First-principles data

Formula	Case	Method	Remark	Piezoelectric constant e33 [C/m²]	Piezoelectric constant e31 [C/m²]	Piezoelectric constant e15 [C/m²]	Piezoelectric constant e31,f of a clamped film [C/m²]
wurtzite GaN with 8.33% Mg on the cation sublattice and 8.33% O on the anion sublattice	stress-free, one quasi-random Ga44Mg4N44O4 cell, single domain	DFT-LDA	not checked against measurements	0.91	-0.50	-0.34	-0.75
La-doped wurtzite Al₀.₇₅Sc₀.₂₅N with La on 12.5% of cation sites	stress-free, one quasi-random Al30Sc12La6N48 cell, single domain	DFT-LDA	not checked against measurements	2.48	-0.80	-0.51	-2.25
wurtzite GaN with In on 8.33% of the cation sites	(0001) film at -2% biaxial strain, one quasi-random Ga44In4N48 cell, single domain	DFT (r2SCAN)	not checked against measurements	0.56	-0.63	-0.41	-0.77
wurtzite AlN co-doped with Mg (8.33% of cation sites) and Zr (8.33% of cation sites)	(0001) film at -2% biaxial strain, one quasi-random Al40Mg4Zr4N48 cell, single domain	r2SCAN+rVV10	not checked against measurements	1.48	-0.77	-0.49	-1.27